DFT results

Crystal & Symmetry & Case & Theory & Remark & Result \\
\hline
Rb$_3$Cu$_2$FeCl$_9$ & P$\bar{3}$m1 & - & HSE06 hybrid DFT & - & maximum magnitude of the atomic-sphere moment μ(Fe) 4.15 Bohr magnetons; maximum magnitude of the atomic-sphere moment μ(Cu) 0.32 Bohr magnetons; maximum magnitude of the atomic-sphere moment μ(Cl) 0.12 Bohr magnetons \\
BaFeO$_3$ & P6$_3$/mmc & - & HSE06 hybrid DFT & - & calculated band-gap energy 0.5 eV \\
Ba$_2$LuBiO$_6$ & R$\bar{3}$ & hole carriers & HSE06 + SOC & - & Seebeck coefficient at 900 K and a carrier concentration of 1e+18 cm⁻³ 844 μV K⁻¹; Seebeck coefficient at 900 K and a carrier concentration of 1e+19 cm⁻³ 646 μV K⁻¹; Seebeck coefficient at 900 K and a carrier concentration of 1e+20 cm⁻³ 448 μV K⁻¹; Seebeck coefficient at 900 K and a carrier concentration of 1e+21 cm⁻³ 252 μV K⁻¹ \\
VZnSn4 & P4/mcc & - & r²SCAN + SOC & - & magnetocrystalline anisotropy K -0.36 MJ/m³; magnetic anisotropy ΔE -0.29 meV per magnetic atom \\
stibnite Sb$_2$S$_3$ & - & Cr$_{Sb}$, 4c site (0.35, 0.25, 0.97) & r²SCAN+rVV10 with HSE06 band edges & - & ε(0/-1) − E$_v$ 1.36 eV; E$_c$ − ε(0/-1) 0.46 eV \\
Tl$_2$CdSnS$_4$ & I$\bar{4}$2m & - & r²SCAN+rVV10 & - & root-mean-square displacement of sulfur along the c axis at 298 K 0.128 Å; r.m.s. amplitude of thermal vibration of S transverse to the c-axis at T = 298 K 0.132 Å \\
Ca$_2$CrHfO$_6$ & P2$_1$/c & - & r²SCAN + SOC & - & magnetocrystalline anisotropy K 0.16 MJ/m³; magnetic anisotropy ΔE 0.12 meV per magnetic atom; anisotropy field 2.0 T; κ (magnetic hardness) 2.25; theoretical maximum energy product 8 kJ/m³ \\
SrSb2F12 & P-1 & Si on Sb's site, in the growth that favours it most & r²SCAN+rVV10 with HSE06 band edges & further charges may be stable & defect formation enthalpy with the Fermi energy at midgap 0.44 eV \\
BaHo$_2$ZnO$_5$ & Pnma & - & r2SCAN meta-GGA & - & conduction-band polaron mass 1.6 m_e \\
Au$_2$(SeO$_3$)$_2$(SeO$_4$) & Cmc2$_1$ & Va$_{O}$, Wyckoff site 4a, x = 0, y = 0.29, z = 0.81 & r²SCAN+rVV10 with HSE06 band edges & further charges may be stable & ε(+2/0) − E$_v$ 0.58 eV; E$_c$ − ε(+2/0) 2.09 eV \\
SrHfSi3O9 & P-6c2 & hafnium-on-silicon antisite defect, growth conditions most conducive to defect formation & r²SCAN with HSE06 band edges & - & E$_f$(q = +1, E$_F$ = E$_{VBM}$) 1.68 eV; E$_f$(q = 0, E$_F$ = E$_{VBM}$) 2.65 eV; E$_f$(q = -1, E$_F$ = E$_{VBM}$) 8.81 eV; E$_f$(q = -2, E$_F$ = E$_{VBM}$) 15.00 eV \\
bcc molybdenum(110)/CdSb-type zinc monoarsenide (010) & - & - & r²SCAN+rVV10 with HSE06 band edges & this method failed a lab check: a barrier's change between two metals on one substrate & Schottky barrier Φ$_n$ 0.55 eV; Schottky barrier Φ$_p$ 0.36 eV \\
SrCa$_2$Pt$_2$ & P4/mbm & - & r2SCAN meta-GGA & - & V$_{zz}$ at the Pt nucleus -18.9 ×10²¹ V/m²; asymmetry parameter of the electric field gradient at Pt 0.68 \\
SnS0.9Te0.1 & Pnma & random alloy & HSE06 hybrid DFT & - & calculated bowing constant of the band gap 0.32 eV \\
LaRhIr2 & R-3m & - & r2SCAN meta-GGA & - & V$_{zz}$ at the Ir nucleus -18.7 ×10²¹ V/m²; asymmetry parameter of the electric field gradient at Ir 0.19; magnitude of the Ir quadrupole coupling constant 369 MHz; Ir NQR frequency ν$_{NQR}$ (highest line) 185 MHz \\
TlCuHfSe$_3$ & Cmcm & - & r²SCAN + SOC & The undoped crystal's own electrons and holes change the coefficient by 10 μV/K or more up to 10¹⁸ per cm³ at 600 K and up to 10¹⁹ at 900 K, and the second set's often at heavier doping and lower temperature too. Those values hang on the gap, and on giving electrons and holes the same relaxation time. r2SCAN usually makes a gap too narrow. HSE06 gives these bands a gap of 1.19 eV & intrinsic charge-carrier density (n$_i$, 300 K) 6.2e+13 cm^-3 \\
ScGeSbO6 & P42nm & W on Sb's site, in the growth that favours it most & r²SCAN with HSE06 band edges & - & E$_f$(q = +1, E$_F$ = E$_{VBM}$) -2.20 eV; E$_f$(q = 0, E$_F$ = E$_{VBM}$) 0.72 eV; E$_f$(q = -1, E$_F$ = E$_{VBM}$) 4.73 eV \\
TlCd(NO$_2$)$_3$ & R3 & Cd$_{i}$ & r²SCAN with HSE06 band edges & further charges may be stable & classical hole capture barrier (q = +1) 0.14 eV; luminescence band maximum for radiative capture of a hole by the defect with charge +1 0.74 eV; full width at half maximum of the emission band at 300 K for hole capture at charge +1 0.73 eV \\
cubic lead selenide (110) grown on orthorhombic dicalcium silicate (100) & - & - & r²SCAN+rVV10 with HSE06 band edges & this method missed its lab check & conduction-band offset (PbSe minus Ca$_2$SiO$_4$) -2.73 eV \\
Li$_5$VO(PO$_4$)$_2$ & Ibam & - & r²SCAN + SOC & - & magnetocrystalline anisotropy K 0.037 MJ/m³; magnetic anisotropy ΔE 0.038 meV per magnetic atom \\
La$_2$Ir$_2$Zn & C2/c & - & r2SCAN meta-GGA & - & magnitude of the Ir quadrupole coupling constant 698 MHz; Ir NQR frequency ν$_{NQR}$ (highest line) 395 MHz \\
Ca2PdAl & R3m & - & r²SCAN+rVV10 & - & magnetic moment per atom 0.0 Bohr magnetons per atom \\
CrNi2Pt8 & C2/m & - & r²SCAN + SOC & - & Ni orbital moment for magnetization along the b axis 0.001 Bohr magnetons; m$_{orb}$(Cr) for M ∥ [0.26 0 1] 0.089 Bohr magnetons; m$_{orb}$(Ni) for M ∥ [0.26 0 1] 0.015 Bohr magnetons \\
PdPt4Sb2 & P4/mmm & - & r2SCAN meta-GGA & - & V$_{zz}$ at the Pt nucleus 12.6 ×10²¹ V/m²; asymmetry parameter of the electric field gradient at Pt 0.28 \\